First-principles data

r2SCAN+D4 predicts that LiSr$_2$AgP$_2$ (P$\bar{6}$m2, No. 187) has a ΔE$_f$ of -1.00 eV per atom.